hexagonal La2O3 [#164], diffusion of La-site Y via La vacancies, path: the lowest for long-range travel within one plane, charge -3; HSE (remark: an unconfirmed saddle; not checked against measurements); diffusion energy barrier: 1.89 eV
HNMe2 adsorbed on α-cristobalite SiO2(101) with 2.4 OSiMe3 and 2.4 OH per nm², molecular adsorption, coverage 0.61 nm⁻²; RPBE-D3//r²SCAN+rVV10 (remark: not checked against measurements; distant slab atoms move, so it may depend on the cell's size; one of several forms of this termination); ΔE_ads (negative means binding): -0.65 eV